Calculated properties

1. AlGa7Te8 (space group P3m1): r²SCAN+D3(BJ) bulk modulus 25 GPa
2. PbPdZr (space group F-43m), on the lattice of TiPdPb: HSE06 bulk modulus 177 GPa
3. δ-AuSn: PET-OMat-S (machine-learned potential) bulk modulus 67 GPa
4. BaBiKTe3 (space group P21/m): PET-MAD-S 1.6 (machine-learned potential) bulk modulus 25 GPa
5. Nb3Ru4Ge4 (space group Immm): SevenNet-l3i5 (machine-learned potential) (remark: doubtful: it relaxed to a cell whose proportions differ from the given one's by over 8%) bulk modulus 189 GPa
6. As4BePbSn2 (space group I-4): PET-MAD-S 1.6 (machine-learned potential) bulk modulus 48 GPa
7. H12O9TeZn (space group R3): MACE-MPA-0 (machine-learned potential) bulk modulus 30 GPa
8. Ga2Ti3 (space group P4/mbm): HSE06 bulk modulus 135 GPa
9. MoNb2Ru (space group P4/mmm): PBEsol bulk modulus 247 GPa
10. Ir2Ni (space group Cmcm): r2SCAN bulk modulus 325 GPa
11. Cd2MgPd5 (space group I4/mmm): r2SCAN bulk modulus 135 GPa
12. K2LiP (space group Cmcm): PET-MAD-S 1.6 (machine-learned potential) bulk modulus 19 GPa
13. Al7As4Sb3 (space group R3): SevenNet-l3i5 (machine-learned potential) bulk modulus 59 GPa
14. Ca2O6SnZr (space group Pm): SevenNet-l3i5 (machine-learned potential) bulk modulus 116 GPa
15. Al6NbTi (space group Cmmm): PET-OMAD-S (machine-learned potential) bulk modulus 108 GPa
16. Ca3LaTe4 (space group Cmmm): PET-OMAD-S (machine-learned potential) bulk modulus 42 GPa
17. Ca4Au3Sb (space group I4/mmm): PET-MAD-S 1.6 (machine-learned potential) bulk modulus 48 GPa
18. AtCl2I (space group P-1): HSE06+D3(BJ) bulk modulus 12 GPa
19. TiPdGe (space group Pnma): r2SCAN bulk modulus 165 GPa
20. Al2InN4Sc (space group P4/mmm): PET-MAD-S 1.6 (machine-learned potential) bulk modulus 219 GPa
21. ZrNi2Si (space group P63/mmc): SevenNet-l3i5 (machine-learned potential) bulk modulus 171 GPa
22. SbGaCl6 (space group R-3): SevenNet-0 (machine-learned potential) bulk modulus 16 GPa
23. GaNiTa (space group Cmcm): SevenNet-l3i5 (machine-learned potential) bulk modulus 178 GPa
24. Ac2H2SeTe (space group P-3m1): SevenNet-l3i5 (machine-learned potential) bulk modulus 51 GPa